Calculated properties

Q: What does hybrid DFT (HSE06) give for Er2LaS3F3 (P4/nmm, no. 129) (remark: 4f levels left out)?
A: The calculated E_gap is 1.80 eV.

Q: What does DFT (r2SCAN) give for NaAuI4O12 (C2, no. 5)?
A: The ΔHf is -0.42 eV per atom.